{"formula": "Mg2CdTe3", "sg": "#9", "xc": "HSE06+D3", "V/N [Å³ per atom]": 32}